{"compound": "brookite (titanium dioxide)", "system": "-3% [010] uniaxial strain", "method": "rigid-ion Morse (force field)", "strain energy [meV per atom]": 7.531, "uniaxial stress σ (positive in tension) [GPa]": -7.342}
{"compound": "Pb4Te3Se", "space_group": "Pm-3m", "system": "+1% uniaxial strain along [110]", "method": "DFT (LDA)", "strain energy [meV per atom]": 0.466, "uniaxial stress σ (positive in tension) [GPa]": 0.517}